With r2SCAN+rVV10, we obtain for the (01-11) surface plane of Bi4In2S9 (P-3c1, no. 165) (remark: perhaps lowered by a distortion) a surface energy γ of 0.41 J m⁻². With Boltzmann equation in r2SCAN, with Se's mass set to 127.6, we obtain for AgCuCdSiSe4 (I-4, no. 82) (temperature: 300, mass of: Se, mass: 127.6) a wave-like tunneling fraction of the lattice thermal conductivity at 300 K from the Boltzmann transport equation in r2SCAN with the mass of one element altered of 9.71 %, a four-phonon contribution to the total scattering rate of heat-carrying phonons at 300 K with one element's mass modified (BTE, r2SCAN) of 24.9 %, a phonon MFP at 50% κL accumulation at 300 K from the r2SCAN BTE with the atomic mass of one element modified of 43.3 nm, a lattice thermal conductivity along the a axis at 300 K from the Boltzmann transport equation in r2SCAN with the atomic mass of one element changed of 1.27 W m-1 K-1, a r2SCAN lattice thermal conductivity κ_lat in the b direction at 300 K from the Boltzmann transport equation with one element's mass altered of 1.27 W m-1 K-1 and a lattice thermal conductivity along the c axis at 300 K (BTE, r2SCAN, one element's mass modified) of 0.99 W m-1 K-1. With r2SCAN+rVV10, we obtain for chalcopyrite BeSnAs2 (I-42d) a κL along the highest-κ direction at 300 K (r2SCAN, BTE) of 26.28 W m-1 K-1. As measured, Sc3In (P63/mmc) has a saturation moment per atom of 0.05 μB. With DFT (r2SCAN), we obtain for Cu3Au-type Sc3In a net magnetization of 0.47 μB/atom. Calculations on Mg2Ni3O8 (C2/m, no. 12) with r2SCAN+U yield a calculated density of 4.68 g/cm^3 and a decomposition energy ΔEd (compound minus competing phases) of 74 meV atom⁻¹. With r2SCAN+rVV10, we obtain for the (2 2 1) surface plane of MnFeGa2 (P4/mmm, no. 123) a surface energy γ of 1.78 J m⁻². Calculations on the (0 1 0) surface plane of TaTe3 (Cmcm, no. 63) with r2SCAN+rVV10 yield a surface energy γ of 0.24 J m⁻². Calculations on TmIr3Ge7 (R-3c) (wavelength: 920, thickness: 10) with DFT (r2SCAN) yield a solar absorptivity of a planar surface of 49 %, a daylight transmittance at a film thickness of 10 nm of 19 %, a width of the photon-energy range with indefinite permittivity of 0.00 eV, a variation of reflectance R with polarisation at 920 nm of 1 points, a ⟨σ_abs⟩/V over the 400–700 nm band for a small sphere in H₂O of 7.3 μm² per μm³ and a ⟨σ_abs⟩/V over the 700–1350 nm band for a small sphere in H₂O of 2.34 μm² per μm³. Calculations on Bi2Sn2Te5 (P-3m1, no. 164) with HSE06+D3 yield a net magnetization of 0.00 μB/atom. Experimentally, ZnO (zincite, P63mc) has a size of the birefringence of 0.016 (at 589 nm, natural crystal, 99.63% ZnO) and a refractive index of 2.013 (at 589 nm). Calculations on B3 ZnO with r2SCAN, of the electrons alone, at long wavelengths yield a double refraction of 0.000 and an index of refraction (n) of 2.123. Calculations on Al8BiP7 (F-43m, no. 216) with Boltzmann equation in r2SCAN yield an anisotropy factor κ_lat(max)/κ_lat(min) at T = 300 K from the BTE with the r2SCAN meta-GGA of 1.00, a minimum over directions of the lattice thermal conductivity κl at 300 K from r2SCAN Boltzmann transport of 33.14 W m-1 K-1, an average phonon linewidth-to-frequency ratio at 300 K from the Boltzmann transport equation with r2SCAN of 0.34 % and a Tr(κL)/3 (r2SCAN, T = 300 K) of 33.1 W m-1 K-1. Calculations on Fe2Mo3O12 (Pbcn) with r2SCAN+U+rVV10, with HSE06's ε∞ yield a static relative permittivity of 10.2. Calculations on SrZnB2O5 (C2) with AMSET without the carriers' screening of phonons (r2SCAN's bands fitted to HSE06's, with spin-orbit coupling) yield a POP share of the total electron scattering rate at 600 K (pure crystal) of 97 %, an AMSET peak σS² along the most favourable axis divided by σS² along the least favourable axis at equal n-type doping and 600 K of 1.4, a maximum n-type power factor along the best axis at 600 K (AMSET) of 1.7 μW/(cm K²), a σ (AMSET, ne = 10¹⁹ cm⁻³, T = 600 K) of 10 S/cm and an electron drift mobility μ computed using AMSET at a carrier density of 10¹⁹ cm⁻³ and 600 K of 6 cm² V⁻¹ s⁻¹. Calculations on Cu2FeO4 (Imma, no. 74) with r2SCAN+U yield a percentage of the positive CTE contribution offset by negative-Grüneisen modes at 300 K (r2SCAN+U) of 0.00 %, an average linear thermal expansion coefficient at 300 K from r2SCAN+U in the full quasi-harmonic approximation of 9.4 10⁻⁶/K and an E·⟨αL⟩² (⟨αL⟩ from r²SCAN+U at T = 300 K) of 14.5 J/(m³ K²). With DFT (r2SCAN), we obtain for ScHf2N3 (Immm, no. 71) a calculated bandgap energy of 0.00 eV. With DFT (r2SCAN), we obtain for NbSn (P63/mmc) an elastic shear modulus of 41 GPa and a Young's modulus of 109 GPa. With DFT (r2SCAN), we obtain for Y2GeS (R-3m) a bulk modulus of 75 GPa. Calculations on TiPtZn2 (Fm-3m) with DFT (PBEsol) yield a volume per atom of 14.1 Å3/atom. Calculations on In2Ti2O7 (Fd-3m, no. 227) with hybrid DFT (HSE06) yield a calculated Eg (direct) of 2.28 eV and a calculated density of 5.96 g/cm^3. With BSE on r2SCAN, we obtain for Ca3Nb2O8 (C2/m, no. 12) an O K-edge XLD of 2.27 Mb and a redshift of the first oxygen K-edge peak from the conduction band onset by the Bethe-Salpeter equation of 2.0 eV. Calculations on Ti2Mo4Si5 (Ibam, no. 72) with r2SCAN, from the optical spectrum yield a free-carrier plasma energy of 2.59 eV. Calculations on LaAgO3 (Pnma, no. 62) with DFT (r2SCAN) yield a volume per atom of 14.2 Å3/atom. Calculations on TiO(SO4) (C2/c, no. 15) with hybrid DFT (HSE06) yield a calculated bandgap energy of 4.31 eV. Calculations on Zr5As2Te4 (C2/m, no. 12) with DFT (r2SCAN) yield a volume per atom of 25.1 Å3/atom. Calculations on Pb2TeBr2 (Pnma, no. 62) with HSEsol yield a formation energy per atom of -0.74 eV atom⁻¹. Calculations on inverse spinel Zn2SnO4 (P4122, no. 91) with hybrid DFT (HSE06) yield a formation energy per atom of -1.60 eV atom⁻¹. With DFT (r2SCAN), we obtain for Sc5ZrN4 (C2/m, no. 12) a phonon-limited electrical resistivity at 300 K in the lowest-resistivity direction of 19.58 micro-ohm cm. Calculations on BeCdGe2As4 (I-4) with DFT (r2SCAN) yield a hardening of the highest Raman-active phonon for 1% linear compression of 23.3 cm^-1. Calculations on HfOs (Pm-3m, no. 221) with DFT (r2SCAN) yield an elastic shear modulus of 131 GPa and a Young's modulus of 332 GPa. Calculations on TlLuS2 (R-3m, no. 166) with G0W0 with spin-orbit coupling yield a calculated bandgap energy of 1.90 eV. Calculations on Ta3Te4 (P63/m, no. 176) with phonons alone in r2SCAN, at 300 K yield an electron λ_mfp (300 K, r2SCAN) of 2.5 nm. With r2SCAN+U, we obtain for SrV2O6 (Pnma, no. 62) a four-phonon contribution to the total scattering rate of heat-carrying phonons at 300 K (BTE, r2SCAN+U) of 6.6 %.